DFT results

crystal & case & theory & remark & log10 of the defect diffusion coefficient in cm²/s at 100 °C, with the Fermi level at the CBM and trapping at charge -1 & log10 of the defect diffusion coefficient in cm²/s at 200 °C, with the Fermi level at the CBM and trapping at charge -1 & log10 of the defect diffusion coefficient in cm²/s at 300 °C, with the Fermi level at the CBM and trapping at charge -1 & log10 of the defect diffusion coefficient in cm²/s at 400 °C, with the Fermi level at the CBM and trapping at charge -1 \\
\hline
H_i in a-InGaZnO4 (quench rate 270 K/ps) & 168-atom supercell, sample 5 & HSE06 (relaxed in HSE06) + transition-state theory with r2SCAN prefactors & a learned potential made the glass; the activation energy is too high, to judge by measurements & -15.6 & -12.4 & -10.4 & -9.1 \\